Compound  Space group  Theory  Remark  PtS–PtSe mixing energy (Fm3̄m endmembers as reference) [meV/atom]
ordered PtSe₀.₇₅S₀.₂₅  Pm3̄m  GFN1-xTB (tight binding)  doubtful: the cell and its end members may not have kept one structure  6.209